Simulation summary

HSE06+D3(BJ) run on Ti3S5Te (P3m1), neutral O interstitial (O_i), periodic cell with 36 atoms finished: DOS within ~0.4 eV of EF = 0.229 states/eV per atom
HSE12s run on tantalum molybdenum nitride (TaMoN) (P4/nmm) finished: DOS within ~0.4 eV of EF = 0.227 states/eV per atom
PBEsol+D3 run on Ga4Al4N7As (Cm), substitutional Hg impurity at the Al site (HgAl) (site 3 of 4), dopant: Hg, 25% (remark: doubtful: the k-mesh, or the interpolation on it, may be too coarse) finished: DOS within ~0.4 eV of EF = 0.156 states/eV per atom
HISS run on Zr2Nb3Fe intermetallic (R-3m) finished: DOS within ~0.4 eV of EF = 0.569 states/eV per atom
PBEsol run on Fe3PtNi4 intermetallic (R-3m) finished: DOS within ~0.4 eV of EF = 1.065 states/eV per atom, spin polarization near EF = -51.69 %, maximum local spin moment = 2.626 μ_B
PBEsol run on uranium scandium sulfide (UScS3) (Cmcm), substitutional As impurity at the S site (AsS) (site 1 of 2), dopant: As, 5.56% finished: DOS within ~0.4 eV of EF = 1.290 states/eV per atom, spin polarization near EF = 81.88 %, cell spin magnetic moment = 14.04 μ_B, maximum local spin moment = 2.010 μ_B
WC run on NiAl3 (Pmmm) finished: DOS within ~0.4 eV of EF = 0.396 states/eV per atom
TM run on actinium iridium cobalt oxide (AcIrCoO6) (P312) (remark: doubtful: the average over energy may be far from the value at the Fermi level itself, and can even change the other way) finished: DOS within ~0.4 eV of EF = 0.505 states/eV per atom
OFR2 run on Hf2CS (R3m), substitutional N impurity at the S site (NS), dopant: N, 25% finished: DOS within ~0.4 eV of EF = 0.216 states/eV per atom
r2SCAN+rVV10 run on cesium vanadium bromide (Cs2VBr6) (Fm-3m) (remark: doubtful: the run may have ended in a false, metastable or unconverged electronic or spin state) finished: DOS within ~0.4 eV of EF = 0.468 states/eV per atom, spin polarization near EF = 97.27 %, maximum local spin moment = 1.197 μ_B
vdW-DF3-opt2 run on Pt2Sn3 intermetallic (P63/mmc), substitutional Cu impurity at the Pt site (CuPt), dopant: Cu, 25% finished: DOS within ~0.4 eV of EF = 0.342 states/eV per atom
PBEsol run on rutile-type iridium dioxide, substitutional Co impurity at the Ir site (CoIr), dopant: Co, 12.5% finished: DOS within ~0.4 eV of EF = 0.513 states/eV per atom